Simulation summary

Crystal & System & Method & Remark & Lower limit of log10 of the uptake rate on TiN(100) over that on SiO2 (150 °C) & Lower limit of log10 of the uptake rate on TiN(100) over that on SiO2 (250 °C) & Lower limit of log10 of the uptake rate on TiN(100) over that on SiO2 (350 °C) & Upper limit of log10 of the uptake rate on TiN(100) over that on SiO2 (150 °C) & Upper limit of log10 of the uptake rate on TiN(100) over that on SiO2 (250 °C) & Upper limit of log10 of the uptake rate on TiN(100) over that on SiO2 (350 °C) \\
\hline
bare TiN(100) versus amorphous SiO$_{2}$ with 4.1 OH per nm² & initial uptake of tricarbonyl(trimethylenemethane)ruthenium after the inhibitor pyridine (100 Pa; a full layer wherever it stays), 10 Pa precursor partial pressure & transition-state theory on optB88-vdW//r²SCAN+rVV10 (no better than guessing on published processes) & r2SCAN+rVV10 missed its lab check on sticking probabilities; first steps on ideal surfaces, not a film's selectivity; one patch of a glass that a learned potential made; the limits are for a further step that takes 1 s or no time; the reference surface relaxed to a lower form; the slab has a lower form; this approach missed its lab check on selectivity; uptake on TiN(100) is rough & -23.0 & -21.1 & -19.6 & -16.1 & -11.0 & -7.3 \\